[PBEsol] ScGa2BN4 (space group R3m): mean electron mass = 0.26 m_e
[r²SCAN+rVV10] WMo3S2Te6 (space group Imm2, #44), biaxial ε∥ = +1.5%, (010) plane: mean electron mass = 0.59 m_e
[r2SCAN] SrMg3PbN4 (space group Cm, #8), uniaxial strain ∥ [001]: +3%, transverse dimensions constant: mean electron mass = 0.16 m_e
[HSEsol] CsAcSe2 (space group P63/mmc, #194): mean electron mass = 0.51 m_e
[HSE06] Rb2PtC6N6 (space group P-31m, #162): mean electron mass = 4.03 m_e
[r2SCAN] Rb2K2AuBr2Cl (space group P2/m, #10): mean electron mass = 0.70 m_e
[r2SCAN] Zn4S2SeTe (space group Pm, #6), biaxial ε∥ = -2.4%, (001) plane: mean electron mass = 0.19 m_e
[AK13] Li12As2BiP (space group Imm2, #44), uniaxially strained by -1.2% along [010]: mean electron mass = 0.37 m_e